Computed values

## niobium iron silicide (Nb2FeSi3) (P6_3/mmc)
r2SCAN meta-GGA results
electrons per atom (filled shells, Nb 4d): 4.5
band centre from the Fermi level (filled shells, Nb 4d): -2.83 eV
electrons per atom (filled shells, Fe 3d): 7.1
band centre from the Fermi level (filled shells, Fe 3d): -2.01 eV
electrons per atom (filled shells, Si 3p): 2.8
band centre from the Fermi level (filled shells, Si 3p): -5.25 eV

## C10H9N3OS (P-1)
r²SCAN+rVV10 results
electrons per atom (filled shells, N 2p): 3.6
band centre from the valence band top (filled shells, N 2p): -6.20 eV
electrons per atom (filled shells, S 3p): 4.4
band centre from the valence band top (filled shells, S 3p): -1.18 eV

## C19H15NO2 (P-1)
r²SCAN+rVV10 results
nearest neighbours (H–O): 1.01 Å
nearest neighbours (C–H): 1.08 Å
nearest neighbours (C–O): 1.23 Å
nearest neighbours (C–C): 1.38 Å
nearest neighbours (C–N): 1.40 Å

## La2PdIn3 intermetallic (Pmm2)
r2SCAN meta-GGA results
electrons per atom (filled shells, La 5d): 2.0
band centre from the Fermi level (filled shells, La 5d): -2.05 eV
electrons per atom (filled shells, La 4f): 0.1
band centre from the Fermi level (filled shells, La 4f): -1.35 eV
electrons per atom (filled shells, Pd 4d): 9.3
band centre from the Fermi level (filled shells, Pd 4d): -2.92 eV

## C7H12Li2O11S (P-1)
r²SCAN+rVV10 results
elastic constant (C44): 13.9 GPa
elastic constant (C55): 8.1 GPa
elastic constant (C66): 19.1 GPa
elastic constant (C14): -1.2 GPa
elastic constant (C15): -1.6 GPa
elastic constant (C16): 0.7 GPa

## FrSbO3 (R-3)
HSE06 hybrid DFT results
computed band gap: 4.19 eV

## W2Mo intermetallic (C2/m)
r2SCAN meta-GGA results
interband ε2 (0.5 eV): 21
interband ε2 (0.75 eV): 26
interband ε2 (1 eV): 21
interband ε2 (1.25 eV): 18
interband ε2 (1.5 eV): 19
interband ε2 (2 eV): 28

## TiZn12 intermetallic (I4/mmm)
r2SCAN meta-GGA results
plasma frequency: 3.64 eV
rms Fermi velocity: 5.76 ×10⁵ m/s
resistivity times mean free path: 23.8 ×10⁻¹⁶ Ω m²
lowest plasma frequency: 3.14 eV
highest plasma frequency: 4.48 eV
resistivity times mean free path along best axis: 17.4 ×10⁻¹⁶ Ω m²